DFT results

PBEsol ΔSCF on r²SCAN+rVV10 geometries predicts that an O atom (bonded to 3 Ir of the surface) of adsorbed atomic O on Ir(111) with a quarter monolayer of O adsorbed at fcc hollows in a (2×2) pattern (adsorption density 0.98 nm⁻²) (remark: not checked against measurements) has a core-level O 1s binding-energy shift (relative to O bonded to 2 H in gaseous H2O, after adding the adsorbate-free surface's work function) of -3.73 eV.
RPBE ΔSCF on r²SCAN+rVV10 geometries gives an O atom (in CHO2; bonded to C, and to Ta of the surface; one of 2 alike) of reacted HCOOH (split into CHO2 (on Ta) and H (on N)) on uncovered, distorted (100) face of TaN in its cubic phase (adsorption density 0.65 nm⁻²) (remark: not checked against measurements; the thin slab distorts; the surface is metastable, as it has a lower form; the slab is probably too thin, so it may be 0.4 eV off; other products may be lower) a core-level O 1s binding-energy shift (relative to O bonded to C in gaseous HCOOH, after adding the adsorbate-free surface's work function) of -3.13 eV.
LAK ΔSCF on r²SCAN geometries predicts that an O atom (neighbours Ga at 1.85 Å (which has 4 O), Zn at 2.03 Å (4 O), In at 2.13 Å (5 O); 3.26 Å from the defect) at an O vacancy (charge +2; the missing O was bonded to 3 In; nearest metals In at 2.3 Å, In at 2.5 Å, In at 3.0 Å, In at 3.2 Å and In at 3.3 Å) in amorphous InGaZnO_x (In/Ga/Zn molar ratio 5/1/6) (remark: not checked against measurements; a learned potential made the glass; includes a lasting rearrangement of the glass; without the cell's charged background, about 0.2 eV higher per unit of positive charge) has a core-level O 1s binding-energy shift (relative to its element's mean in the defect-free film) of -0.02 eV.
PBEsol ΔSCF on HSE06 geometries predicts that an O atom (bonded to 3 Al at 1.79 to 1.90 Å; 3.4 Å from the defect's centre; 3.8 Å into the amorphous Al2O3 from the interface) at an O vacancy (charge +2; 4.4 Å into the amorphous Al2O3 from the interface) in a stack of amorphous SiO<sub>2</sub> with an amorphous Al<sub>2</sub>O<sub>3</sub> overlayer (remark: atoms' shifts narrowly missed their lab check; one small model of the interface; includes a wider rearrangement of the stack) has a core-level O 1s binding-energy shift (relative to the same atom without the defect) of 1.04 eV, an initial-state part of the O 1s shift (relative to the same atom without the defect) of 0.97 eV and a final-state (screening) part of the O 1s shift (relative to the same atom without the defect) of 0.07 eV.
LAK ΔSCF on r²SCAN geometries predicts that an O atom (neighbours Ga at 1.86 Å (which has 4 O), Ga at 1.88 Å (4 O), Ga at 1.96 Å (3 O); 2.9 Å from the defect) at an O vacancy (charge 0; the missing O was bonded to 3 Ga; nearest metals Ga at 1.4 Å, Ga at 1.5 Å, Ga at 2.3 Å, Ga at 2.7 Å and Ga at 3.4 Å) in non-crystalline In-Ga oxide of metal composition In:Ga = 1:5 (remark: not checked against measurements; a learned potential made the glass; includes a lasting rearrangement of the glass) has a core-level O 1s binding-energy shift (relative to its element's mean in the defect-free film) of 0.66 eV.
LAK ΔSCF on r²SCAN geometries gives an O atom (of a hydroxyl; neighbours Zn at 2.01 Å (which has 4 O), Zn at 2.26 Å (5 O), In at 2.32 Å (6 O); H at 0.970 Å; 0.97 Å from the defect) at interstitial H (charge -1; as a hydroxyl; nearest metals Zn at 2.3 Å, Zn at 2.5 Å, Zn at 2.7 Å, In at 2.7 Å and In at 2.8 Å) in amorphous InGaZnO_x (In/Ga/Zn molar ratio 4/2/3) (remark: a learned potential made the glass; it may ionize in a larger cell; metals trap two of the electrons, and in HSE06 such forms are almost never as stable as charge +1; without the cell's charged background, about 0.2 eV higher per unit of positive charge) a core-level O 1s binding-energy shift (relative to its element's mean in the defect-free film) of 1.77 eV.
r²SCAN ΔSCF gives an O atom (bonded to 2 Hf at 1.98 to 2.19 Å and 1 Ta at 2.09 Å; 3.0 Å from the defect's centre; 2.0 Å into the monoclinic HfO2(001) from the electrode's outer plane) at O on N's site (in the electrode's outer plane) in a stack of monoclinic HfO<sub>2</sub>(001) film with TaN(001) top and bottom electrodes (remark: atoms' shifts narrowly missed their lab check; one small model of the interface; the stack has a lower, rebuilt form; the shift's zero is unsure by a few tenths of an eV) a core-level O 1s binding-energy shift (relative to the mean line 3 to 5.5 Å from the metal in the monoclinic HfO2(001) without the defect) of -0.23 eV.
r²SCAN ΔSCF on r²SCAN+rVV10 geometries predicts that an O atom (in ClOS; bonded to S, and to Si of the surface) of reacted SOCl2 (split into ClOS (on Si) and Cl (on Ge)) on Si<sub>0.5</sub>Ge<sub>0.5</sub>(100)-(2×1) slab whose dimer atoms each carry one H (adsorption density 0.82 nm⁻²) (remark: not checked against measurements; one random arrangement of the alloy; other products may be lower) has a core-level O 1s binding-energy shift (relative to O bonded to S in gaseous SOCl2) of -2.25 eV, an initial-state part of the O 1s shift (relative to O bonded to S in gaseous SOCl2) of -0.41 eV and a final-state (screening) part of the O 1s shift (relative to O bonded to S in gaseous SOCl2) of -1.84 eV.
r²SCAN ΔSCF on r²SCAN+rVV10 geometries gives an O atom (bonded to C, and to Hf of the surface) of intact adsorbed HCOOH on clean (-111)-oriented monoclinic HfO<sub>2</sub> surface (adsorption density 0.76 nm⁻²) (remark: not checked against measurements; at best metastable, as a reacted form is lower) a core-level O 1s binding-energy shift (relative to O bonded to C in gaseous HCOOH) of -2.52 eV, an initial-state part of the O 1s shift (relative to O bonded to C in gaseous HCOOH) of -0.33 eV and a final-state (screening) part of the O 1s shift (relative to O bonded to C in gaseous HCOOH) of -2.19 eV.
PBEsol ΔSCF on r²SCAN geometries gives an O atom (bonded to 1 Al at 1.75 Å and 1 Ta at 1.86 Å with an angle of 132°; 3.4 Å from the defect's centre; 2.0 Å into the amorphous Al2O3 from the electrode's outer plane) at an O vacancy (2.0 Å into the amorphous Al2O3 from the electrode's outer plane) in a stack of a-Al<sub>2</sub>O<sub>3</sub> between two TaN(001) contacts (4.8 extra O/nm²) (remark: atoms' shifts narrowly missed their lab check; one small model of the interface; the stack has a lower, rebuilt form; a lower structure may be missing; the shift's zero is unsure by a few tenths of an eV) a core-level O 1s binding-energy shift (relative to the mean line 3 to 5.5 Å from the metal in the amorphous Al2O3 without the defect) of -1.12 eV, an initial-state part of the O 1s shift (relative to the mean line 3 to 5.5 Å from the metal in the amorphous Al2O3 without the defect) of 0.27 eV and a final-state (screening) part of the O 1s shift (relative to the mean line 3 to 5.5 Å from the metal in the amorphous Al2O3 without the defect) of -1.39 eV.
r²SCAN ΔSCF on r²SCAN+rVV10 geometries predicts that an O atom (in C13H17HfO; bonded to C and Hf; accepting 2 H bonds from O) of the adsorbed product of the step O-H* + Hf(MeCp)2Me(OMe) → O-Hf(MeCp)2(OMe)* + CH4 on α-cristobalite SiO<sub>2</sub>(101) with 4.9 Q³ silanols/nm² (adsorption density 0.61 nm⁻²) (remark: not checked against measurements; the product may have lower forms) has a core-level O 1s binding-energy shift (relative to O bonded to C and Hf in gaseous Hf(MeCp)2Me(OMe)) of 0.66 eV, an initial-state part of the O 1s shift (relative to O bonded to C and Hf in gaseous Hf(MeCp)2Me(OMe)) of 1.27 eV and a final-state (screening) part of the O 1s shift (relative to O bonded to C and Hf in gaseous Hf(MeCp)2Me(OMe)) of -0.61 eV.
r²SCAN ΔSCF predicts that interstitial O next to interstitial O in bixbyite In2O3 (Ia-3) (charge -2, atom: O with 4 In at 2.13 to 2.16 Å and 6 O at 2.55 to 2.64 Å, part of the defect) (remark: such values missed their lab check) has a core-level O 1s binding-energy shift (relative to the perfect crystal) of -1.98 eV, an initial-state part of the O 1s shift (relative to the perfect crystal) of -2.08 eV and a final-state (screening) part of the O 1s shift (relative to the perfect crystal) of 0.10 eV.